{"compound": "Fe3Pt4Ni2", "space_group": "C2/m, monoclinic", "system": "(100) facet, d_slab = 7.8 Å", "method": "r²SCAN+rVV10", "remark": "doubtful: it includes the strain energy of another functional's geometry", "surface energy σ [J/m2]": 2.49}
{"compound": "Pb3O4", "space_group": "Pbam, orthorhombic", "system": "substitutional Lu impurity at the Pb site (Lu_Pb) (site 2 of 2), on 1 of 12 sublattice sites", "method": "hybrid DFT (HSE06)", "energy of substitution [eV]": -4.29}
{"compound": "Y4SnC2Bi", "space_group": "P-6m2, hexagonal", "system": "(11-20) facet, d_slab = 9.0 Å", "method": "r²SCAN+D3(BJ)-ATM", "electron work function [eV]": 2.67}
{"compound": "Au6Si", "space_group": "P4/mmm, tetragonal", "system": "substitutional Pt impurity at the Au site (Pt_Au) (site 2 of 3), on 1 of 24 sublattice sites", "method": "MS-B86bl", "density of states N(E) averaged over approximately EF ± 0.4 eV [states/eV per atom]": 0.347}